Calculated properties

RPBE run on diffusion of the interstitial O along the Σ7 (321)[-111] symmetric tilt grain boundary in CsCl-type NiAl (remark: not checked against measurements; some host atoms leave their sites in the lowest form) finished: energy of the defect at the boundary minus that of the same defect in bulk NiAl = -1.34 eV